1T-HfTe<sub>2</sub>; r²SCAN+rVV10; α<sub>a</sub> (300 K): 13.3 ppm/°C; α<sub>b</sub> (300 K): 13.3 ppm/°C; linear thermal expansion coefficient along the c axis at room temperature: 16.7 ppm/°C